Task: estimate the DFT-PBEsol result for a neutral Ir interstitial in Mg4La2IrCu (Amm2) (24-atom cell, from the pure elements).
Answer: E_form -0.2 eV

Q: What does MACE-MPA-0 (machine-learned potential) give for a neutral Sr vacancy in Sr2IrInO6 (C2/m) (30-atom cell, from the pure elements)?
A: The E_form is 6.3 eV.

Q: What does hybrid DFT (HSE06) give for a neutral O vacancy (next to 1 Nb) in La2NbO5 (I4/m) (32-atom cell, from the pure elements) (remark: doubtful: it includes the strain energy of another functional's geometry)?
A: The E_form is 4.7 eV.

Task: estimate the DFT-PBEsol result for a neutral Ga vacancy in MgScGa (P63/mmc) (36-atom cell, from the pure elements).
Answer: E_form 2.4 eV

Task: estimate the MS-PBEl result for neutral V_Zr in Zr2BTe (#194) (32-atom cell, from the pure elements) (remark: doubtful: it includes the strain energy of another functional's geometry).
Answer: E_form 5.3 eV

Task: estimate the PET-OMAD-S+D3(BJ) (machine-learned potential) result for a neutral As-on-In antisite (next to 3 As and 1 Sb) in In8As7Sb (P-4m2) (32-atom cell, from the pure elements).
Answer: E_form 1.4 eV

Q: What does hybrid DFT (HSE06) give for neutral V_In in In2GaAl3Sb6 (#1) (36-atom cell, from the pure elements) (remark: doubtful: it includes the strain energy of another functional's geometry)?
A: The E_form is 3.5 eV.

Q: What does optB88-vdW give for neutral V_Sr (site 2 of 2) in Sr8AuP5 (#82) (28-atom cell, from the pure elements) (remark: doubtful: it includes the strain energy of another functional's geometry)?
A: The E_form is 3.6 eV.

Q: What does DFT-PBEsol give for neutral Ca_Pd in Ca2PdIn (#123) (32-atom cell, from the pure elements)?
A: The E_form is 2.0 eV.

Task: estimate the DFT (r2SCAN) result for neutral V_Te (next to 1 Ag and 3 Ni) in AgNi5Te8 (#119) (28-atom cell, from the pure elements).
Answer: E_form 0.7 eV

Q: What does PET-OMAD-S (machine-learned potential) give for neutral V_Ge in Zr8Ge2C3N3 (#164) (48-atom cell, from the pure elements)?
A: The E_form is 2.4 eV.

Q: What does MACE-MPA-0 (machine-learned potential) give for neutral V_Ag (16-fold site) in SrAg5 (#216) (24-atom cell, Ag-rich)?
A: The E_form is 0.6 eV.